First-principles data

Calculations on a freestanding (100)-oriented ZrO$_2$ thin film 6 cation layers thick, cut from the ferroelectric orthorhombic Pca2_1 phase (polarization ∥ c, clean 1 × 2 supercell (51 Å²), 1 Sn in place of Zr, middle layers) with PBEsol on r2SCAN+rVV10 geometries (remark: not checked against measurements; the doped film is only metastable) yield a solution energy (taking up rutile SnO2 and giving off monoclinic ZrO2) of 0.251 eV per Sn and a magnitude of the change on doping in the vacuum-level step of 0.19 eV.